When the (101̄1) surface of MoCo (R3̄m, #166) is calculated with DFT-r2SCAN, the surface energy is 3.0 J/m2.
When the (012) surface of Ta2NiP (P21/m) (no spin) is calculated with DFT-r2SCAN, the surface energy is 2.3 J/m2.
We ran DFT-r2SCAN on the (100) surface of PZT 75/25 (Pb₄Zr₃TiO₁₂) (Pm, #6) and found that its surface energy is 0.9 J/m2.
We ran r2SCAN+rVV10 on the (102) surface of AgHg2GaSe4 (I-4) and found that its surface energy is 0.4 J/m2.
When the (111) surface of FeIr₃ (I4/mmm, #139) is calculated with DFT-r2SCAN, the surface energy is 2.7 J/m2.
When the (110) surface of YHf₃Ir₂ (Fd3̄m, #227) is calculated with DFT-r2SCAN, the surface energy is 1.6 J/m2.
When the (11̄1) surface of albite NaAlSi₃O₈ is calculated with DFT-r2SCAN, the surface energy is 1.4 J/m2.
We ran DFT-r2SCAN on the (112) surface of TmCu₂Si₂ (I4/mmm, #139) and found that its surface energy is 1.6 J/m2.
When the (031) surface of Y₃Cu₂Ga₉ (Immm, #71) is calculated with DFT-r2SCAN, the surface energy is 1.1 J/m2.
When the (331) surface of Pd₇Au (Fm3̄m, #225) is calculated with DFT-r2SCAN, the surface energy is 1.7 J/m2.
When the (213̄0) surface of hexagonal Laves phase zirconium dialuminide is calculated with DFT-r2SCAN, the surface energy is 1.8 J/m2.
We ran DFT-r2SCAN on the (101) surface of ditungsten boride (W₂B) (I4/mcm, #140) and found that its surface energy is 3.5 J/m2.
We ran DFT-r2SCAN on the (120) surface of Li2CdSnS4 (Pmn21) and found that its surface energy is 0.3 J/m2.
We ran DFT-PBEsol on the (310) surface of La5InSe4 (I4/m) and found that its surface energy is 0.6 J/m2.
We ran DFT-r2SCAN on the (111) surface of Cu₃GaSe₄ (I4̄2m, #121) and found that its surface energy is 0.5 J/m2.
We ran DFT-r2SCAN on the (100) surface of Ho₂CdGe₂ (P4/mbm, #127) and found that its surface energy is 1.2 J/m2.